DFT results

| formula | space group | system | experimental value | theory | remark | result |
|---|---|---|---|---|---|---|
| Re2Al | I4/mmm, no. 139 | - | - | PBEsol | doubtful: it relaxed to a cell whose proportions differ from the given one's by over 8% | density of states within about 0.4 eV of the Fermi energy 0.434 states/eV per atom |
| Mg2Ag3In | P-3m1, no. 164 | (11-20) surface plane, d_slab = 4.7 Å | - | HSE06 | - | work function Φ 3.97 eV |
| MgBrAt | C2/m | Al substituting for Mg, 1 in 12 | - | r2SCAN+D3(BJ) | - | computed widest gap in the density of states around E_F 1.493 eV; computed energy gap between occupied and unoccupied states 0.790 eV |
| TiTa2NbC4 | P4/mmm, no. 123 | neutral niobium on the titanium site (Nb_Ti), supercell size: 32 atoms | - | r²SCAN | - | mean outward displacement of first-shell atoms from the defect site 0.026 Å; largest displacement magnitude among host-lattice atoms 0.032 Å |
| InGa2TeSe2 | Cm, no. 8 | 2D form, N = 2 layers | - | PBEsol+D3(BJ) | - | computed E_g (direct) 0.986 eV |
| Ru2Ni3Pt5Pd2 | Imm2, no. 44 | - | - | HSE12 | - | electron spin polarization in an energy window around E_F -29.41 %; maximum local spin moment 2.212 Bohr magnetons |
| Zn3Si3WO12 | R3, no. 146 | boron at the silicon position (B_Si), 1-in-6 replacement | - | HSE06 | - | computed widest gap in the density of states around E_F 3.206 eV; computed energy gap between occupied and unoccupied states 3.206 eV; net spin magnetisation per cell 1 Bohr magnetons; maximum local spin moment 0.579 Bohr magnetons |
| TiNb | Pm-3m | (110) surface, 9.1 Å film | - | r²SCAN | - | density of states within about 0.2 eV of the Fermi energy 1.524 states/eV per atom |
| Ta3Nb2VC6 | C2/m, no. 12 | (010) surface plane, d_slab = 9.3 Å | - | BEEF-vdW | - | density of states within about 0.2 eV of the Fermi energy 0.428 states/eV per atom |
| Ta2VO6 | P42/mnm | Ru substituting for V, 1 in 4 | - | PBEsol+U | not the ground state | net spin magnetisation per cell 9 Bohr magnetons; maximum local spin moment 2.531 Bohr magnetons |
| SrNiCu2 | R3m | neutral C interstitial, 32-atom cell, from the pure elements | - | PET-MAD-S 1.6 (machine-learned potential) | - | formation energy 1.46 eV |
| Fe4Pt2Pd3 | C2/m | (100) surface, 12.0 Å film | - | r²SCAN | - | surface energy per unit area 2.07 J m⁻² |
| Ta2Co2AlSb | I-42d, no. 122 | (110) surface plane, d_slab = 10.2 Å | - | HSE06 | - | E_vac − E_VBM 4.37 eV |
| Pd5SnGe | P4/mmm, no. 123 | neutral missing palladium atom (v_Pd) (12-fold site), supercell size: 28 atoms | - | r²SCAN | - | density of states within about 0.4 eV of the Fermi energy 0.247 states/eV per atom |
| CsPb2Cl5 | Immm, no. 71 | (100) surface plane, d_slab = 10.8 Å | - | r2SCAN+rVV10 | - | E_vac − E_CBM 2.83 eV |
| NiZnGa | Pmmm | neutral Zn interstitial, 36-atom cell, from the pure elements | - | PBEsol | - | formation energy 0.40 eV |
| CaPtSiGe2 | I4mm, no. 107 | (100) surface plane, d_slab = 8.7 Å | - | LDA | doubtful: it includes the strain energy of another functional's geometry | surface energy per unit area 1.04 J m⁻² |
| In2Se | P63/mmc | Cd substituting for In, 1 in 16 | - | HSE06 | - | substitution energy E_sub -0.18 eV |
| zinc-blende BP | F-43m | Bi substituting for P, 1 in 27 | - | SCAN+rVV10 | - | substitution energy E_sub 4.40 eV |
| eta-carbide-type Ti4Cu2O | - | hafnium at the titanium position (Hf_Ti) (6-fold site), 1-in-16 replacement | - | r²SCAN | - | lattice constant a 11.45 Å; mean distance between the dopant and its 6 nearest neighbours 2.549 Å; relative variation of the volume per atom 1.530 % |
| NiZn13 | C2/m, no. 12 | (110) surface plane, d_slab = 12.0 Å | - | PBEsol | - | computed E_g 0.00 eV |
| La2W3O12 | C2/c, no. 15 | - | - | HSE06 | - | computed widest gap in the density of states around E_F 5.378 eV; computed energy gap between occupied and unoccupied states 5.378 eV |
| In3Ga2P5 | C2, no. 5 | - | - | PET-OMat-S+D3(BJ) (machine-learned potential) | - | cell volume per atom 23.2 Å^3/atom |
| Te4O4Se3S | Cm, no. 8 | - | - | HSE06+D3 | - | mean bond length at the Se site for 2-fold coordination 2.609 Å; mean bond length at the S site for 2-fold coordination 2.474 Å |
| Fe2PtNi | I-4m2 | (100) surface, 5.5 Å film | - | HSEsol | doubtful: it includes the strain energy of another functional's geometry | surface energy per unit area 2.22 J m⁻² |
| ScIn | P4/mmm, no. 123 | zirconium at the scandium position (Zr_Sc), 1-in-16 replacement | - | MS-B86bl | doubtful: it includes the strain energy of another functional's geometry | substitution energy E_sub 0.26 eV |
| Y3CuGeS7 | P63, no. 173 | arsenic at the sulfur position (As_S) (site 3 of 3), 1-in-14 replacement | undoped Y3CuGeS7 (hexagonal, P63): band gap 2.12 eV (approximate) | LDA | doubtful: the moment doesn't fit the electron count, so bands are partly filled on this k-mesh | computed widest gap in the density of states around E_F 1.231 eV; computed energy gap between occupied and unoccupied states 0.000 eV |
| chalcopyrite CuAlSe2 | - | mercury at the aluminum position (Hg_Al), 1-in-8 replacement | - | r²SCAN | - | substitution energy E_sub 2.33 eV |
| Ni4Au3 | I4/mmm, no. 139 | (101) surface plane, d_slab = 8.2 Å | - | PBEsol | - | magnetic moment 0.35 μB/atom |
| In2Ga2PAs3 | P1, no. 1 | magnesium at the indium position (Mg_In) (site 1 of 4), 1-in-8 replacement | - | r²SCAN | - | lattice constant a 4.074 Å; unit-cell parameter b 7.200 Å; length of lattice vector c 13.68 Å; mean distance between the dopant and its 4 nearest neighbours 2.561 Å; relative variation of the volume per atom -0.564 % |
| Hf2Se3Te | Pm, no. 6 | 2D form, layer number N = 1 | - | PBEsol | - | density of states within about 0.2 eV of the Fermi energy 0.136 states/eV per atom |
| HgZn4Te5 | I-4m2, no. 119 | - | - | Stillinger-Weber (force field) | - | VRH shear modulus G 18.44 GPa; Young's modulus E in the Hill approximation 49.19 GPa; C11 77.34 GPa; C12 32.17 GPa; C13 38.78 GPa; C33 68.76 GPa |